- rhombohedral Mg10Sb2Te7 [R-3m]: the study of doping limits (r²SCAN+rVV10, against HSE06's band edges) CBM energy minus n-type Fermi-level pinning energy 0.01 eV
- Y3ZrTiSn3 [P-6c2]: r2SCAN largest site-resolved magnetic moment 1.33 Bohr magnetons, Js 0.16 T, absolute value of the spin polarization at EF 22 %, energy by which FM order is favored over the best competing order 7 meV per magnetic atom
- Rb4Sr2Ta3NbO14 [Amm2]: r2SCAN total magnetic moment per atom 0.00 μ_B/atom
- tetragonal FePd3 [I4/mmm]: r2SCAN theoretical VBM–CBM gap 0.00 eV [observed: FePd3 (Pm-3m): band gap = 0 eV (a metal, no gap)]
- monoclinic B5MgO10Y [P2_1/c]: HSE06 theoretical VBM–CBM gap 7.96 eV
- trigonal As23B24Sb [P31m], (11-20) slab: r²SCAN+rVV10 surface energy per unit area 1.42 J m⁻²
- trigonal Ca2Mg2O9Ta2 [P-3c1]: HSE06 theoretical lowest direct bandgap 6.12 eV, calculated density 5.82 g/cm^3, formation energy with respect to competing phases 95 meV atom⁻¹
- orthorhombic CoFeGeSbTa2 [I2_12_12_1]: HSE06 theoretical VBM–CBM gap 1.25 eV
- rhombohedral Ca2CdO4Sr [R-3m]: r2SCAN cell volume per atom 14.3 Å³/atom
- tetragonal BaC2N4Zn [I-42d]: r2SCAN total magnetic moment per atom 0.00 μ_B/atom
- monoclinic In2Se5 [C2]: rev-vdW-DF2 formation energy from the elements -0.32 eV per atom
- Zr2OsPd2Tl2 [I4/mmm], (001) surface: r2SCAN WF 4.16 eV
- triclinic Cu13O14 [P-1]: r²SCAN+U+rVV10 rigidity modulus 45 GPa, Young's modulus (Y) 120 GPa
- hexagonal LiNbSSe [P6_3mc]: r²SCAN+rVV10 calculated density 5.21 g/cm^3, formation energy with respect to competing phases 7 meV atom⁻¹, cohesive energy per atom 4.92 eV per atom
- rhombohedral hafnium molybdate (HfMo2O8) [R-3]: r2SCAN formation energy from the elements -2.50 eV per atom
- trigonal GaNi2Sn2 [P-3m1]: r2SCAN total magnetic moment per atom 0.00 μ_B/atom